Computed values

GeTaTi (P-62m) / PBEsol / lowest Γ-point phonon frequency excluding acoustic modes (imaginary reported as negative) 87.34 cm-1
Ag<sub>2</sub>Al (I4/mmm) / HSE06 / density of states within about 0.2 eV of the Fermi energy 0.190 states/eV per atom / average Fermi velocity 13.45 10⁵ m/s
CdLiPSe<sub>4</sub> (I-4) / optB88-vdW / C13 21.46 GPa / C33 31.94 GPa / C44 13.44 GPa / Poisson's ratio (Voigt–Reuss–Hill average) 0.327 / longitudinal sound speed in the polycrystalline material 2.998 km/s / transverse wave speed c<sub>T</sub> in a polycrystalline solid 1.522 km/s
Cl<sub>6</sub>InSeTl (I-4), -2.4% strain along [001], no Poisson relaxation / r2SCAN / computed band gap 2.18 eV